Calculated properties

quartz (SiO2) (P3_221), nearest-neighbor Cu_i–C_Si pair, charge +2, spin 1/2, about C1 symmetry, nucleus: O with 2 Si at 1.65 to 1.68 Å and 1 Cu at 2.14 Å, 2.14 Å from the atom with the most spin by hybrid DFT (HSE06) → ¹⁷O A-tensor eigenvalue of smallest magnitude -28.7 MHz, intermediate-magnitude principal value of the ¹⁷O hyperfine tensor -28.7 MHz, ¹⁷O A-tensor eigenvalue of largest magnitude -64.9 MHz, core correction A1c to the ¹⁷O Fermi-contact hyperfine coupling 9.04 MHz
polar orthorhombic HfO2 (Pca2_1), nearest-neighbor O_i–H_i pair, charge 0, spin 1/2, about C1 symmetry, nucleus: O with 2 O at 2.05 to 2.29 Å and 3 Hf at 2.08 to 2.22 Å, part of the defect and with the most spin by hybrid DFT (HSE06) (remark: this charge is never the stable one; the electron may be partly the host's own) → ¹⁷O A-tensor eigenvalue of smallest magnitude 35.2 MHz, intermediate-magnitude principal value of the ¹⁷O hyperfine tensor 36.0 MHz, ¹⁷O A-tensor eigenvalue of largest magnitude -235 MHz, core correction A1c to the ¹⁷O Fermi-contact hyperfine coupling 77.7 MHz
B4 ZnO, point defect As_O, charge 0, spin 1/2, about Cs symmetry, nucleus: O with 4 Zn at 1.97 to 1.98 Å, 3.21 Å from the atom with the most spin by hybrid DFT (HSE06) → ¹⁷O A-tensor eigenvalue of smallest magnitude -19.5 MHz, intermediate-magnitude principal value of the ¹⁷O hyperfine tensor -19.6 MHz, ¹⁷O A-tensor eigenvalue of largest magnitude -47.8 MHz, core correction A1c to the ¹⁷O Fermi-contact hyperfine coupling 7.79 MHz
rutile (TiO2), point defect Cu_Ti, charge -1, spin 1, about D2h symmetry, nucleus: O with 2 Ti at 1.91 to 1.92 Å and 1 Cu at 1.99 Å, 1.99 Å from the atom with the most spin, mean of 2 alike by hybrid DFT (HSE06) → ¹⁷O A-tensor eigenvalue of smallest magnitude -23.5 MHz, intermediate-magnitude principal value of the ¹⁷O hyperfine tensor -24.0 MHz, ¹⁷O A-tensor eigenvalue of largest magnitude -50.8 MHz, core correction A1c to the ¹⁷O Fermi-contact hyperfine coupling 7.17 MHz